Crystal  Space group  Case  Method  Electron affinity (EA) [eV]
trigonal AlBN2  #156  (11-20) surface, 4.3 Å film  PBEsol  3.14